First-principles data

Q: What does ωB97M-V//ωB97X-D3(BJ) give for the gas-phase dissociation Hf(SiMe3)(OMe)3⁺ → Hf(SiMe3)(OMe)2⁺ + OCH3 (remark: not checked against measurements)?
A: The reaction energy for dissociation at 0 K is 4.06 eV.

Task: estimate the ωB97M-V//ωB97X-D3(BJ) result for the GaHF⁺ + H dissociation channel of the isolated, rearranged GaH$_{2}$F⁺ ion (remark: not checked against measurements).
Answer: reaction energy for dissociation at 0 K 1.93 eV

Task: estimate the ωB97M-V//ωB97X-D3(BJ) result for the gas-phase dissociation Mo(NtBu)2Cl2⁺ → Mo(NtBu)Cl2⁺ + NtBu (remark: not checked against measurements; the double hybrid and the other functionals disagree).
Answer: reaction energy for dissociation at 0 K 3.93 eV

Q: What does ωB97M-V//ωB97X-D3(BJ) give for the gas-phase dissociation RuCp(SiH3)(CO)⁺ → Ru(SiH3)(CO)⁺ (rearranged) + Cp (remark: not checked against measurements)?
A: The reaction energy for dissociation at 0 K is 4.15 eV.

Q: What does ωB97M-V//ωB97X-D3(BJ) give for the gas-phase dissociation BMe(NMe2)2⁺ → B(NMe2)2 + CH3⁺ (remark: not checked against measurements)?
A: The reaction energy for dissociation at 0 K is 6.57 eV.

Task: estimate the ωB97M-V//ωB97X-D3(BJ) result for SF$_{4}$Br⁻(g) → SF$_{4}$⁻(g) + Br(g) (remark: not checked against measurements).
Answer: reaction energy for dissociation at 0 K 2.53 eV

Task: estimate the ωB97M-V//ωB97X-D3(BJ) result for the gas-phase dissociation AsH(tBu)⁻ → AsH + tBu⁻ (remark: not checked against measurements).
Answer: reaction energy for dissociation at 0 K 3.44 eV

Q: What does ωB97M-V//ωB97X-D3(BJ) give for the gas-phase dissociation Y(OMe)2⁺ → Y(OMe) + OCH3⁺ (rearranged) (remark: not checked against measurements)?
A: The reaction energy for dissociation at 0 K is 6.04 eV.